First-principles data

r2SCAN+rVV10 gives a surface O atom (bonded to 3 Hf, and to Sn of the adsorbate; 1.6 Å below the adsorbate-free surface's top heavy atom) beside the adsorbed product of the step O-H* + Sn(NMe2)4 → O-Sn(NMe2)3* + HNMe2 on hydroxylated monoclinic (-111) HfO2 with surface densities of 2.3 × 10¹⁴ cm⁻² terminal OH, 2.3 × 10¹⁴ cm⁻² bridging OH and 2.3 × 10¹⁴ cm⁻² H2O (adsorbed at an areal density of 0.76/nm²) (remark: the product may have lower forms) a distance from O to its nearest bonded Hf neighbour of 2.09 Å, a distance from O to its farthest bonded Hf neighbor of 2.42 Å and a d(O–Sn_ads) of 2.29 Å.